We ran r2SCAN meta-GGA on PbAgMg (F-43m, no. 216) and found that its net magnetization is 0.00 μB/atom. We ran r2SCAN+U on LiMnF4 (P21/c) (gap: HSE06, wavelength: 589, thickness: 500) and found that its theoretical EP at the smallest direct gap is 0.00 eV. When cubic vacancy-ordered double perovskite rubidium hexaiodotellurate is calculated with r2SCAN+rVV10, the theoretical density is 4.54 g cm⁻³ and the E_coh is 2.31 eV per atom. We ran r2SCAN meta-GGA on Rh9ReV2 (R3m, no. 160) and found that its theoretical density is 12.37 g cm⁻³, its E_coh is 5.81 eV per atom and its Fermi-level density of states is 0.72 per eV per atom.